DFT results

Compound & Space group & Case & Theory & Result \\
\hline
Ni4N & Pm-3m & +1% biaxial strain in the (110) plane, other dimensions held & MACE-MPA-0 (machine-learned potential) & E_strain 2.759 meV atom⁻¹; average of the two in-plane principal stresses (tension taken as positive) 4.292 GPa \\
Ga₂AlN₃ & I-4m2 & - & LDA & harmonic average of the effective mass of holes over crystal directions 0.493 m0; shear modulus (VRH average) 115.1 GPa; VRH-averaged elastic modulus E 289.7 GPa; elastic modulus C11 390.5 GPa; elastic modulus C12 56.41 GPa \\